DFT results

HfZrO4 [Pc], Mg on Hf's site next to Si on Hf's site, polar orthorhombic phase, Hf and Zr in alternate (001) planes, charge -2, atom: Mg with 7 O at 2.03 to 2.46 Å, part of the defect | DFT (r2SCAN) | Bader charge of Mg (ground state): 1.71 e